Calculated properties

Pnma Ni2Ge(101)/R-3m SrSn2As2(0001) interface; r2SCAN+rVV10; work of interfacial separation: 1.25 J m⁻²; shortest interatomic distance across the interface: 2.48 angstrom; work function of Ni2Ge minus that of SrSn2As2: 1.17 eV
LaIr2 on AlN(0001); r2SCAN with HSE06 band edges (remark: this method failed its lab check); Schottky barrier Φn: 3.16 eV; Schottky barrier Φp: 2.45 eV
P-4m2 InGaP2(100) [zincblende (110)] on I-42d ZnGeAs2(110); r2SCAN+rVV10 with HSE06 band edges (remark: not checked against measurements); VBO (InGaP2 − ZnGeAs2): -0.47 eV; CBO (InGaP2 − ZnGeAs2): 0.29 eV
Im-3m W(100)/Pm-3n Mo3Ge(100) interface; r2SCAN+rVV10; work of interfacial separation: 5.59 J m⁻²; shortest interatomic distance across the interface: 2.56 angstrom; work function of W minus that of Mo3Ge: 0.33 eV
I4/mmm MoSi2(001) on R3m GeTe(11-20); r2SCAN+rVV10 with HSE06 band edges (remark: this method failed a lab check: a barrier's change between two metals on one substrate); Schottky barrier Φn: 0.69 eV
FeGe contact on AlGaN2(10-10); r2SCAN with HSE06 band edges (remark: this method failed its lab check); Schottky barrier Φn: 1.63 eV; Schottky barrier Φp: 2.55 eV
HgxMg1−xSe (x = 0.4375)/AlAs1−xSbx (x = 0.75) interface grown on Hg0.4375Mg0.5625Se(110); HSE06+SOC; VBO (Hg0.4375Mg0.5625Se − AlAs0.25Sb0.75): -1.184 eV; calculated band gap of Hg0.4375Mg0.5625Se: 1.576 eV; calculated band gap of AlAs0.25Sb0.75: 1.468 eV
P6/mmm YSi2(11-20)/P-3m1 Mg3Sb2(10-11) interface; r2SCAN+rVV10 (remark: this method failed a lab check: work of separation); work of interfacial separation: 0.76 J m⁻²